Computed values

## SrPd5Ga2 (Immm), +1.2% biaxial strain in the (100) plane
r2SCAN meta-GGA results
atomic volume: 18 A^3/atom

## monoclinic SnSi4Ge4C (No. 8), ε_biax = +2.25% in the (100) plane
r2SCANh+SOC results
atomic volume: 21 A^3/atom

## Cd3Be2Se5 (Imm2)
DFT (PBEsol) results
speed of sound (shear waves, polycrystal): 2.097 km s⁻¹
elastic-constant Debye temperature TD: 245.8 K

## monoclinic MnOsSi2 (No. 4), pressure: 6 GPa
r2SCAN meta-GGA results
magnetic moment: 0.5 μB/atom

## double perovskite Cs2NaYBr6, +1.6% biaxial strain parallel to (001), zero out-of-plane strain
DFT (PBEsol) results
remark: doubtful
hole eff. mass (directional harmonic avg.): 1.381 m₀

## orthorhombic NbTa5Mo6 (No. 71), +5.4% [001]/[010] shear strain
SevenNet-0 (machine-learned potential) results
strain energy per atom: 6.105 meV per atom
σ_shear: 2.247 GPa

## trigonal Hf2MoSiC4 (No. 156), 20% unlike-species pairs, P3m1 ordering
r2SCAN meta-GGA results
atomic volume: 14 A^3/atom

## tetragonal Ti2Cu3 (No. 139), +1.5% [001]/[100] shear strain
DFT (PBEsol) results
average nearest-neighbor distance ⟨dNN⟩: 2.562 Å
d_min(Ti–first shell): 2.591 Å
longest Ti bond length in the first coordination shell: 3.090 Å

## Cs2CdTe2 (Ibam)
DFT-LDA results
remark: doubtful: it includes the strain energy of another functional's geometry
ΔEf: -1.0 eV atom⁻¹

## rhombohedral KBiSeTe (No. 160)
PET-MAD-S 1.6 (machine-learned potential) results
lowest zone-center optical phonon frequency (negative if imaginary): 58.65 cm⁻¹

## monoclinic Mg3Se2S (No. 6)
DD-r2SCANH results
computed band gap Eg: 4.7 eV

## PbFBr, sheet, on the lattice of PbFI
HSE06 hybrid DFT results
computed minimum direct band gap: 4.447 eV

## rhombohedral Mg2ZrTiO6 (No. 146), ε_biax = +3% in the (11-20) plane
GLLB-SC results
computed band gap Eg: 5.9 eV

## Rh2AgGe (Fm-3m)
r2SCAN meta-GGA results
atomic volume: 15 A^3/atom

## cubic Pd7Cd (No. 225)
HSE06 hybrid DFT results
remark: doubtful
D(E) averaged from about 0.2 eV below to about 0.2 eV above EF: 1.114 states/eV per atom

## rhombohedral Li2Cd2PSb (No. 160)
BEEF-vdW results
lowest zone-center optical phonon frequency (negative if imaginary): 45.85 cm⁻¹